First-principles data

Within PW91, Cs5RbBr6 (P2/m) (ε_[100] = -2.4%, uniaxial) is found to have an E(ε) − E(0) of 1.598 meV atom⁻¹ and a uniaxial tensile stress (negative in compression) of -0.541 GPa. Within DFT-PBE, Li4GeO4 (P-1) is found to have a hole effective mass (harmonic mean over directions) of 4.220 mₑ.